First-principles data

CdAg₃ (Pnma)
functional: PET-OMAD-S (machine-learned potential)
energy relative to the Pm-3m structure: 11.26 meV/atom

elemental silicon (Cmcm)
functional: LDA
energy relative to the Pm-3m structure: -4.77 meV/atom